Simulation summary

compound	symmetry	system	method	result
AgSbTe	C2/m	-	r2SCAN	bulk modulus 26 GPa
SnHfSi₄O₁₂	C2/c	-	r2SCAN	electronic permittivity 2.86; lowest optical vibration at Γ 97 cm⁻¹; highest vibration at Γ, with the longitudinal shift 1218 cm⁻¹
Ba3P14	P21/c	-	r2SCAN	shear modulus 13 GPa; Young's modulus 33 GPa
NaZn4Sb3	P63/mmc	-	PBEsol	net magnetic moment 0.0 μB/atom
Al₃Y₄Li	Im-3m	-	r2SCAN	formation energy -0.4 eV/atom
Zn₂GeS₄	I-4	-	r2SCAN	bulk modulus 51 GPa
(100)-oriented SmKB₁₂ surface	Fm-3m	-	PBEsol	work function 3.6 eV
L21 AlMnRh₂	-	-	r²SCAN, with independent particles	film's extinction coefficient k at 193 nm 1.68; film's refractive index n at 193 nm 1.32
Fe₃VSi₂	C2/m	-	r2SCAN	formation energy -0.3 eV/atom
K₃SbS₃	P2₁3	-	r2SCAN	net magnetic moment 0.0 μB/atom
CoCu₂SiO₅	C2/c	-	r²SCAN+U	shear modulus 31 GPa; Young's modulus 84 GPa
MoTiN₂	Pmmn	-	Boltzmann equation in r²SCAN	share of the lattice thermal conductivity that is tunnelling between modes at 300 K by the Boltzmann equation in r2SCAN 0.27 %; mean width of the phonons, as a share of their frequency, at 300 K by the Boltzmann equation in r2SCAN 0.35 %
(110)-oriented L12 Mn₃Sb surface	Pm-3m	-	r2SCAN	surface energy 1.1 J/m2
YBO3	Cmcm	temperature: 300, mass of: Y, mass: 27.0	Boltzmann equation in the hybrid HSE06, with Y's mass set to 27	share of the lattice thermal conductivity that is tunnelling between modes at 300 K by the Boltzmann equation in HSE06, with one element's mass changed 7.36 %; share of the heat-carrying phonons' scattering that is by four-phonon collisions at 300 K by the Boltzmann equation in HSE06, with one element's mass changed 5.8 %; free path beyond which half of the heat is carried at 300 K by the Boltzmann equation in HSE06, with one element's mass changed 44.2 nm; lattice thermal conductivity along a at 300 K by the Boltzmann equation in HSE06, with one element's mass changed 7.57 W/(m K); lattice thermal conductivity along b at 300 K by the Boltzmann equation in HSE06, with one element's mass changed 9.19 W/(m K); lattice thermal conductivity along c at 300 K by the Boltzmann equation in HSE06, with one element's mass changed 12.48 W/(m K)
(105)-oriented Y₃AsSe₂ surface	Immm	-	r2SCAN	surface energy 0.7 J/m2
ZrHf₃N	Cm	-	r2SCAN	calculated band gap 0.0 eV